dissociation of adsorbed Hf(NH2)Cl2 into adsorbed Hf(NH)Cl2 and H on the Hf/N-terminated HfN(100) surface / rev-vdW-DF2 (remark: the barrier may be too low, as DFT didn't follow the whole path) / N-H distance in the transition state (breaking bond) 1.33 Å / magnitude of the transition state's imaginary frequency (rigid slab) 1289 cm-1 / net Bader charge on the adsorbate in the transition state -0.80 e / zero-point correction to the forward barrier -0.17 eV
the reaction NH2* + O* → NH* + OH* on Si/Ti-terminated Ti5Si3(0001) / rev-vdW-DF2 (remark: the program warned about an electronic state; a much lower path may exist) / N-H distance in the transition state (breaking bond) 1.64 Å / H-O distance in the transition state (forming bond) 1.04 Å / magnitude of the transition state's imaginary frequency (rigid slab) 204 cm-1 / net Bader charge on the adsorbate in the transition state -1.95 e / zero-point correction to the forward barrier -0.04 eV
ALD surface step NH3* + Cl* → NH2* + HCl* on Ir(111) with 7.8 nm⁻² of preadsorbed Cl, slab cell with a surface area of 1.03 nm² / rev-vdW-DF2 (remark: the barrier may be too high, as the path starts above the reactants' lowest state; the layer rearranges into a higher form than its reference, and a lower one may exist; the search may have missed a lower arrangement of the layer) / N-H distance in the transition state (breaking bond) 2.52 Å / H-Cl distance in the transition state (forming bond) 1.30 Å / magnitude of the transition state's imaginary frequency (rigid slab) 213 cm-1 / net Bader charge on the adsorbate in the transition state -0.11 e / zero-point correction to the forward barrier -0.21 eV
reaction NH3* → NH2* + H* on Ru/Si-terminated CsCl-type RuSi(110) precovered with 6.2 N per nm², slab cell with a surface area of 0.97 nm² / rev-vdW-DF2 (remark: the surface itself rearranges) / N-H distance in the transition state (breaking bond) 1.48 Å / magnitude of the transition state's imaginary frequency (rigid slab) 1157 cm-1 / net Bader charge on the adsorbate in the transition state -0.37 e / zero-point correction to the forward barrier -0.22 eV
(CH3)3CNH2(ads) → (CH3)3CNH(ads) + H(ads) on Mo(110) at an I precoverage of 5.3 nm⁻², slab cell with a surface area of 1.12 nm² / rev-vdW-DF2 (remark: the layer rearranges into a higher form than its reference, and a lower one may exist) / N-H distance in the transition state (breaking bond) 1.50 Å / magnitude of the transition state's imaginary frequency (rigid slab) 1262 cm-1 / net Bader charge on the adsorbate in the transition state -0.36 e / zero-point correction to the forward barrier -0.22 eV